Calculated properties

r2SCAN run on 4H-carborundum, silicon-oxygen pair (Si(C)–O(i)), in its lowest form at each charge (remark: not checked against measurements) finished: relaxation volume (charge 0) = 23.1 Å³, slope of the formation energy with tensile biaxial strain in the (001) plane (charge 0) = -649 meV/%, slope of the formation energy with tensile strain under uniaxial stress along [100] (charge 0, minimum over orientations) = -322 meV/%, slope of the formation energy with tensile strain under uniaxial stress along [100] (charge 0, maximum over orientations) = -176 meV/%
HSE06 run on monoclinic hafnium(IV) oxide in P21/c, barium-nitrogen pair (BaHf–NO), in its lowest form at each charge (remark: not checked against measurements) finished: relaxation volume (charge +3, Fermi level at the valence band top) = 17.7 Å³, relaxation volume (charge +3, Fermi level at the conduction band bottom) = 17.9 Å³, slope of the formation energy with tensile biaxial strain in the (001) plane (charge +3, Fermi level at the valence band top) = -302 meV/%, slope of the formation energy with tensile strain under uniaxial stress along [100] (charge +3, Fermi level at the valence band top) = -38 meV/%